Computed values

r2SCAN on r2SCAN+rVV10 geometries gives w-Al0.250In0.750N with a 180° domain wall on (10-10) (inversion domain boundary of zigzag IDB* type, one randomly generated alloy arrangement with 216 sites) (remark: not checked against measurements) an EDW of 241 mJ/m² and a mean barrier for uniform one-step translation of the domain wall without kinks or nuclei of 460 mJ/m².

harmonic transition-state theory on rev-vdW-DF2 gives the dissociation of adsorbed CH3CH into adsorbed CH3 and CH on the Si-terminated C54 TiSi2(111) surface (remark: this method missed its lab check on barriers) a log10 of the forward rate constant in s⁻¹ at 200 °C of -4.0, a log10 of the forward rate constant in s⁻¹ at 300 °C of -1.0, a log10 of the forward rate constant in s⁻¹ at 400 °C of 1.2 and a log₁₀(k_−1/s⁻¹), reverse step, per site with θ = 1 for each reacting adsorbate, T = 300 °C of -2.9.

r2SCAN predicts that Si on Al's site in wurtzite AlN in P63mc (net spin 1 μB at charge 0 and 0 μB at charge -1) (remark: one charge is never the lowest (negative U); from an extrapolated curve; such values missed their lab check) has an E_rel (q = -1, from the q = 0 geometry) of 1.29 eV and a dimensionless Huang–Rhys coupling constant S for the defect relaxing in charge state -1 from its charge 0 geometry of 25.

r2SCAN+rVV10 predicts that one H2 molecule in normal-density amorphous SiO2 generated by bond switching (at the top of the barrier for crossing a ring of 7 Si and 7 O at one periodic cell's bottleneck, centred 2.39 Å from the nearest atom of the undisturbed structure, closest gas–glass contact H–O 2.39 Å) (remark: the glass is a bond-switching model) has a net charge of the molecule from Bader analysis of 0.00 e, a bond length of the molecule of 0.739 Å, a max. glass-atom displacement of 0.18 Å and a glass strain energy of 0.04 eV.

r2SCAN gives an isolated 2.33 nm thick (100) slab of cubic TiN (titanium mononitride) in Fm-3m (conduction along [011] at 300 K, 11 atomic planes thick) (remark: not checked against measurements) a Sharvin conductance per unit width of 36.4 G₀/nm, a Sharvin conductance per unit cross section GSh/A of 1.21 ×10¹⁵ S/m², an area-normalized ballistic conductance relative to bulk of 0.963 and a fraction of bulk conductivity at the same constant scattering time of 0.929.

ωB97M-V//ωB97X-D3(BJ) predicts that gaseous LaS (name: lanthanum monosulfide) has a La 6s contribution to the orbital occupied by the extra electron at the optimized anion geometry of 83 %, a La 5d contribution to the orbital occupied by the extra electron at the optimized anion geometry of 6 %, a contribution from outside the free atoms' occupied shells to the extra electron's orbital in the optimised anion of 10 % and an RMS radius of the excess-electron orbital in the relaxed anion of 2.8 Å.

detailed balance with unit sticking on optB88-vdW//rev-vdW-DF2 predicts that MoH2Cp2 adsorbed on Mo/N-terminated β-Mo2N(001) (remark: the same calculation in rev-vdW-DF2 missed its lab check on binding energies) has a log10 of the thermal desorption rate constant k_des in s⁻¹ at 200 °C of -23.0, a log10 of the thermal desorption rate constant k_des in s⁻¹ at 300 °C of -15.7 and a log10 of the thermal desorption rate constant k_des in s⁻¹ at 400 °C of -10.7.

rev-vdW-DF2 predicts that CH3C(CH3)N adsorbed on Si-terminated CoSi2(111) (remark: this method missed its lab check) has a ΔEf (vs. CH4(g), NH3(g), H2(g)) of 1.82 eV.

r2SCAN+rVV10 gives a surface N atom (bonded to 2 H and Si, and to Si of the adsorbate; 0.9 Å below the adsorbate-free surface's top heavy atom) beside intact adsorbed SiF4 on a-Si3N4 with 4.3 NH2 sites and 4.3 NH sites per nm² of surface (coverage 0.86 × 10¹⁴ cm⁻²) (remark: one small patch, and a learned potential made the glass; the surface is metastable, as it has a lower form; at best metastable, as a reacted form is lower) a nitrogen–hydrogen bond length of 1.02 Å, a nitrogen–silicon bond length of 1.83 Å and a N(surface)-Si(adsorbate) bond distance of 2.02 Å.

r2SCAN+rVV10 predicts that the reaction MoOCl4 → MoCl2* + O* + Cl* + Cl* (in which further bonds part too) on bare (110) face of tungsten (1.13 nm² surface unit cell) (remark: not checked against measurements) has a ΔEr for forming the adsorbed products from the non-interacting reactants, with the surface annealed of -8.72 eV.

B2GP-PLYP-D3(BJ)//ωB97X-D3(BJ) predicts that the gas-phase dissociative ionization e⁻ + InHMe → InMe⁺ + H + 2 e⁻ (remark: not checked against measurements) has a thermochemical threshold at 0 K of 8.57 eV.

RPBE predicts that CrB-type ScSi in Cmcm (remark: not checked against measurements) has a ρλ along the a axis at constant λ of 41.8 ×10⁻¹⁶ Ω m², a (ρ₀λ)_b, constant mean free path of 30.2 ×10⁻¹⁶ Ω m², a product of bulk resistivity and electron mean free path for current along c, with constant mean free path of 7.11 ×10⁻¹⁶ Ω m² and a direction-averaged ρ₀λ product (constant mean free path approximation) of 15.2 ×10⁻¹⁶ Ω m².

rev-vdW-DF2 gives Al(iPr-amd)(C2H5) adsorbed on Al/Ni-terminated NiAl(110) (iPr-amd: N,N'-diisopropylacetamidinate) a max. C-N bond length (adsorbate) of 1.50 Å.

r2SCAN predicts that an O atom (bonded to 1 In, 2 Ga and 1 Zn; 2.72 Å from the defect) at an O vacancy (charge 0; the missing O was bonded to 2 Ga and 1 Zn; nearest metals Ga at 1.6 Å, Ga at 1.6 Å, Zn at 2.0 Å, Zn at 3.8 Å and In at 3.8 Å) in am-InGaZnO4 (remark: not checked against measurements; a learned potential made the glass; with the core hole its sign may differ) has an initial-state contribution to the O 1s binding energy shift from the average over O atoms in the defect-free film of 0.43 eV and a ΔEB(O 1s, initial state) with respect to the same site in the defect-free cell of 0.10 eV.

LC-ωPBE-D3(BJ)/SMD//B3LYP-D4 gives the aqueous oxidation of the Si-H bond of SiH(SiH3)2-H (a cluster model of silicon) by H2O2 (3 further explicit waters, etchant at 1 mol/L, an alternative to the lowest path found, one-step oxidation) (remark: this method missed its lab check; a closed shell was kept, though an open one is lower) an overall free-energy barrier ΔG‡ (25 °C, largest climb from the reactants or any earlier minimum) of 207.7 kJ mol⁻¹.

r2SCAN+rVV10 predicts that the reaction Ru(EtCp)2 → C14H17Ru* + H* (by C-H scission; Ru(EtCp)2 = bis(ethylcyclopentadienyl)ruthenium) at a full inhibitor layer of 1-octanethiol (bound by OctSH → C8H17S* + ½ H2; 6.1 per nm²), less one molecule per cell, on bare (111) face of copper (1.48 nm² surface unit cell) (remark: not checked against measurements; a structure isn't fully relaxed; from a constrained structure, not a true saddle) has a TS energy relative to separated reactants of 3.24 eV, an activation barrier from the adsorbed state of 3.88 eV and a TS energy on the inhibited surface relative to that on the uninhibited surface, each at its best site of 3.28 eV.